Computed values

[r2SCAN on HSE06 geometries] low quartz (SiO2), B–Cu complex (B_Si–Cu_i), charge -1, spin 1/2, about C2 symmetry, nucleus: O with 2 Si at 1.61 to 1.62 Å, 4.61 Å from the atom with the most spin, mean of 2 alike (remark: this charge is never the stable one): ¹⁷O quadrupolar coupling constant C_Q = -4.62 MHz, atomic spin population (Voronoi partitioning) = 0.007 electrons
[r2SCAN on HSE06 geometries] bixbyite In2O3 (Ia-3), interstitial F next to interstitial H, charge +1, spin 1/2, about C1 symmetry, nucleus: O with 4 In at 2.09 to 2.40 Å, 2.45 Å from the atom with the most spin (remark: the defect's images may have set the spin's place): ¹⁷O quadrupolar coupling constant C_Q = -5.64 MHz, atomic spin population (Voronoi partitioning) = 0.359 electrons
[PBEsol on HSE06 geometries] monoclinic ZrO2, N substituting for O, charge 0, spin 1/2, on the O site with 3 Zr at a mean 2.09 Å, about C1 symmetry, nucleus: O with 3 Zr at 2.04 to 2.17 Å, 2.79 Å from the atom with the most spin (remark: this charge is never the stable one; the sign means little, as η is near 1): ¹⁷O quadrupolar coupling constant C_Q = -0.94 MHz
[r2SCAN on HSE06 geometries] HfZrO4 (Pc), F on O's site next to interstitial H, polar orthorhombic phase, Hf and Zr in alternate (001) planes, charge +1, spin 1/2, on the O site with 1 Hf and 2 Zr at a mean 2.11 Å, about C1 symmetry, nucleus: O with 2 Zr at 2.02 to 2.22 Å and 1 Hf at 2.08 Å, 2.22 Å from the atom with the most spin (remark: this charge is never the stable one): ¹⁷O quadrupolar coupling constant C_Q = 1.36 MHz, atomic spin population (Voronoi partitioning) = 0.053 electrons
[PBEsol on HSE06 geometries] sapphire (Al2O3), Si substituting for Al, charge 0, spin 1/2, about C3 symmetry, nucleus: O with 1 Si at 1.73 Å and 3 Al at 1.88 to 2.10 Å, 1.73 Å from the atom with the most spin, mean of 3 alike (remark: this charge is never the stable one; the sign means little, as η is near 1): ¹⁷O quadrupolar coupling constant C_Q = -2.85 MHz
[PBEsol on HSE06 geometries] monoclinic HfO2 (P21/c), N on O's site next to N on O's site, charge +2, spin 1, on the O site with 3 Hf at a mean 2.08 Å and the O site with 3 Hf at a mean 2.08 Å, about C1 symmetry, nucleus: O with 4 Hf at 2.15 to 2.25 Å, 2.84 Å from the atom with the most spin (remark: the sign means little, as η is near 1): ¹⁷O quadrupolar coupling constant C_Q = -0.68 MHz
[r2SCAN on HSE06 geometries] β-Ga2O3, Ga vacancy, charge +2, spin 3/2, on the Ga site with 4 O at a mean 1.84 Å, about C1 symmetry, nucleus: O with 1 O at 1.31 Å, 6.47 Å from the atom with the most spin (remark: a lower, rearranged state exists; the state is in doubt; the ground state is unsure): ¹⁷O quadrupolar coupling constant C_Q = 15.9 MHz, atomic spin population (Voronoi partitioning) = 0.611 electrons
[r2SCAN on HSE06 geometries] InGaZnO4 (P2/m), Li on Zn's site, Ga and Zn ordered in rows, charge 0, spin 1/2, about C1 symmetry, nucleus: O with 1 Li at 1.95 Å and 3 In at 2.13 to 2.14 Å, 2.84 Å from the atom with the most spin: ¹⁷O quadrupolar coupling constant C_Q = 2.57 MHz, atomic spin population (Voronoi partitioning) = 0.051 electrons